First-principles data

a shorted capacitor of wurtzite ZnO (0001) between Zr-ended ZrN(111) electrodes, 8 cation planes thick, rock-salt ZrN strained to fit the film, single domain | r²SCAN+rVV10 (remark: not checked against measurements) | avg. out-of-plane polar cation–anion offset (bulk) 0.63 Å